Computed values

PBE predicts that a neutral vacant Si site (site 2 of 2) in PtPdSi2 in Pmn2_1, #31 (vs. pure elements, 32 atoms/cell) has a defect formation energy of 0.8 eV.
MACE-MPA-0 (machine-learned potential) gives a neutral Cu vacancy in sulvanite Cu3NbS4 in P-43m (32-atom cell, from the pure elements) a defect formation energy of 0.6 eV.